{"compound": "monoclinic CaBi2O4", "space_group": "C2/m, no. 12", "method": "r2SCAN+D3(BJ)", "D_calc [g/cc]": 7.368, "avg. NN distance rNN [Å]": 2.106, "lattice parameter along the a axis [Å]": 18.99, "b lattice parameter [Å]": 4.232, "lattice parameter c [Å]": 5.875, "interaxial angle β in the conventional cell [degrees]": 94.54}